When zirconium diselenide (I4/m) is calculated with r²SCAN+rVV10, the average Bader charge of Zr is 2.04 e and the average Bader charge of Se is -1.02 e.

We ran r2SCAN on Ba₂Pt₆AlGe (C2/m) and found that its average Bader charge of Ba is 1.38 e, its average Bader charge of Pt is -0.88 e, its average Bader charge of Al is 2.01 e and its average Bader charge of Ge is 0.49 e.

We ran r2SCAN on Ca5Ge2N6 (C2/c) and found that its average Bader charge of Ca is 1.48 e, its average Bader charge of Ge is 1.83 e and its average Bader charge of N is -1.84 e.

We ran r2SCAN on zirconium tungsten molybdate (R3) and found that its average Bader charge of Zr is 2.78 e, its average Bader charge of W is 3.05 e, its average Bader charge of Mo is 2.82 e and its average Bader charge of O is -1.08 e.

When Sc₆Ru₅As (Immm) is calculated with r2SCAN, the average Bader charge of Sc is 1.50 e, the average Bader charge of Ru is -1.52 e and the average Bader charge of As is -1.40 e.

We ran r2SCAN on SrYZn10 (Pmmm) and found that its average Bader charge of Sr is 1.31 e, its average Bader charge of Y is 1.64 e and its average Bader charge of Zn is -0.30 e.

When monoclinic barium iridate (C2/m) is calculated with r2SCAN, the average Bader charge of Ba is 1.63 e, the average Bader charge of Ir is 1.64 e and the average Bader charge of O is -1.09 e.

When ScRhAu₂ (P4/mmm) is calculated with r2SCAN, the average Bader charge of Sc is 1.69 e, the average Bader charge of Rh is -0.47 e and the average Bader charge of Au is -0.61 e.

When γ-gallium selenide is calculated with r²SCAN+rVV10, the average Bader charge of Ga is 0.73 e and the average Bader charge of Se is -0.73 e.

When SbTe (P3̄m1) is calculated with r²SCAN+rVV10, the average Bader charge of Sb is 0.40 e and the average Bader charge of Te is -0.40 e.

We ran r2SCAN on MgRh₆Zn₅ (Immm) and found that its average Bader charge of Mg is 1.60 e, its average Bader charge of Rh is -0.62 e and its average Bader charge of Zn is 0.43 e.

When CaPd₅Ga₂ (Immm) is calculated with r2SCAN, the average Bader charge of Ca is 1.46 e, the average Bader charge of Pd is -0.48 e and the average Bader charge of Ga is 0.47 e.